crystal & system & theory & remark & mean bond length of Mg [Å] & effective coordination number of Mg & mean bond length of Ti [Å] & effective coordination number of Ti \\
\hline
α-PbO2-type TiO2 with 2 Mg for Ti and 2 O vacancies in 8 formula units & energetically preferred among sampled configurations, mechanically free, P1 structure & r²SCAN+rVV10 & not checked against measurements; the α-PbO2-type cell is probably only metastable; the α-PbO2-type cell is partly reconstructed; the α-PbO2-type cell's phonons weren't tested & 2.037 & 4.9 & 1.919 & 5.2 \\